First-principles data

Compound  Space group  Case  Functional  Remark  Result
Y3AsS2  P-3m1  (11-20) surface, 3.9 Å film  GGA-PBEsol  doubtful  density of states within about 0.2 eV of the Fermi level 0.676 states/eV per atom
(100)-oriented Sc5BiSe4 surface  Immm, #71  film 7.8 angstroms in thickness  r2SCAN+SOC  -  density of states within about 0.2 eV of the Fermi level 0.563 states/eV per atom
(10-11)-oriented Rh3In4 surface  R-3m, #166  film 11.5 angstroms in thickness  optB88-vdW  -  density of states within about 0.2 eV of the Fermi level 0.634 states/eV per atom
ZrAuCu  -  film with its surfaces parallel to the (100) planes, around 8 angstroms thick, outermost gold swapped out for silver  HSE  -  density of states within about 0.2 eV of the Fermi level 0.403 states/eV per atom
Pt2Ni3Al5  P4/mmm  (101) surface, 11.6 Å film  HSE  -  density of states within about 0.2 eV of the Fermi level 0.303 states/eV per atom
UCuBi2  P4/nmm, #129  -  DFT-LDA  not the ground state  density of states within about 0.2 eV of the Fermi level 2.481 states/eV per atom; spin polarisation near the Fermi level 85.87 %; largest spin moment on one atom 2.112 μB
(100)-oriented gamma-SrRh2As2 surface  -  film 4.0 angstroms in thickness  HSE  -  density of states within about 0.2 eV of the Fermi level 0.887 states/eV per atom
Sr2Ca  I4/mmm, #139  -  BEEF-vdW  -  density of states within about 0.2 eV of the Fermi level 1.338 states/eV per atom
Fe3Si (triiron silicide)  P63/mmc, #194  (0001) surface plane, film 4.1 angstroms in thickness  HSEsol  -  density of states within about 0.2 eV of the Fermi level 0.370 states/eV per atom; spin polarisation near the Fermi level -13.69 %; largest spin moment on one atom 3.019 μB
(100)-oriented Zn2InAl2 surface  I4/mmm, #139  film 9.9 angstroms in thickness  GGA-PBEsol  doubtful  density of states within about 0.2 eV of the Fermi level 0.410 states/eV per atom
Sc4Ir2Si  -  film with its surfaces parallel to the (0001) planes, ≈15-Å-thick layer with the outermost Sc substituted by Hf, indices in the ordered crystal's lattice basis  GGA-PBEsol  -  density of states within about 0.2 eV of the Fermi level 0.704 states/eV per atom
Rh2PdSn  I4/mmm  -  mBEEF  -  density of states within about 0.2 eV of the Fermi level 1.254 states/eV per atom; mean Fermi velocity 2.776 10⁵ m/s
CaY3  -  film with its surfaces parallel to the (0001) planes, ~11 Å thick ({0001} of the parent hexagonal lattice)  LDA+SOC  -  density of states within about 0.2 eV of the Fermi level 2.543 states/eV per atom
Ca2Ag6Zn  P-3m1  -  HSE12s  doubtful  density of states within about 0.2 eV of the Fermi level 0.202 states/eV per atom
RuFe2Al3  P4/mmm  (110) surface, 8.2 Å film  HSE  -  density of states within about 0.2 eV of the Fermi level 0.352 states/eV per atom; spin polarisation near the Fermi level 3.11 %; largest spin moment on one atom 2.956 μB
(11-20)-oriented Ba2CaAu surface  R3m, #160  film 6.7 angstroms in thickness  r2SCAN+SOC  -  density of states within about 0.2 eV of the Fermi level 1.247 states/eV per atom
(010)-oriented Nb3B4 surface  Immm, #71  film 8.2 angstroms in thickness  HSE  -  density of states within about 0.2 eV of the Fermi level 0.391 states/eV per atom
(100)-oriented MgLa2N2 surface  I4/mmm, #139  film 9.3 angstroms in thickness  MS0  -  density of states within about 0.2 eV of the Fermi level 0.476 states/eV per atom
(11-20)-oriented Co3Zn surface  P-6m2, #187  film 7.5 angstroms in thickness  DFT-LDA  -  density of states within about 0.2 eV of the Fermi level 1.097 states/eV per atom; largest spin moment on one atom 1.867 μB
inverse Heusler Fe2CoSi  F-43m, #216  -  DFT-LDA  -  density of states within about 0.2 eV of the Fermi level 0.547 states/eV per atom; mean Fermi velocity 3.267 10⁵ m/s; spin polarisation near the Fermi level 16.99 %; largest spin moment on one atom 2.514 μB
(010)-oriented Au5Zn2Al2 surface  C2/m, #12  film 4.4 angstroms in thickness  GAM  -  density of states within about 0.2 eV of the Fermi level 0.311 states/eV per atom
Mn2Ga2Se5  P-3m1, #164  2D form, thickness of 2 layers  DFT-LDA  not the ground state  density of states within about 0.2 eV of the Fermi level 0.284 states/eV per atom; largest spin moment on one atom 4.078 μB
V9Ir  C2/m  (100) surface, 18.0 Å film  HSEsol  -  density of states within about 0.2 eV of the Fermi level 0.843 states/eV per atom
(100)-oriented Pt2CuIn surface  I4/mmm, #139  film 4.0 angstroms in thickness  HSE  doubtful  density of states within about 0.2 eV of the Fermi level 0.230 states/eV per atom
Sr2PdIn2Sn4  I4/mmm  (101) surface, 22.7 Å film  vdW-DF-C09  -  density of states within about 0.2 eV of the Fermi level 0.434 states/eV per atom
Pt4Au5  I4/mmm  (110) surface, 6.0 Å film  GGA-PBEsol  -  density of states within about 0.2 eV of the Fermi level 0.902 states/eV per atom
Nb2C  P-3m1  (11-20) surface, 4.7 Å film  optB88-vdW  -  density of states within about 0.2 eV of the Fermi level 0.900 states/eV per atom
Ir2In3  -  (0001) film, about 11 Å thick, with Ga for the outermost In  HISS  -  density of states within about 0.2 eV of the Fermi level 0.365 states/eV per atom
(11-20)-oriented BaAgZn2 surface  R3m, #160  film 4.5 angstroms in thickness  HSE  -  density of states within about 0.2 eV of the Fermi level 0.736 states/eV per atom
Mg2YAg  -  film with its surfaces parallel to the (110) planes, slab thickness of about 7 Å  r²SCAN  -  density of states within about 0.2 eV of the Fermi level 0.812 states/eV per atom
Mn4ZnGaC2  P-6m2  (11-20) surface, 7.1 Å film  GGA-PBEsol  -  density of states within about 0.2 eV of the Fermi level 0.591 states/eV per atom; spin polarisation near the Fermi level -11.75 %; largest spin moment on one atom 2.358 μB
(001)-oriented AuSn3Sb surface  P21/c, #14  film 5.9 angstroms in thickness  GGA-PBEsol  doubtful  density of states within about 0.2 eV of the Fermi level 0.491 states/eV per atom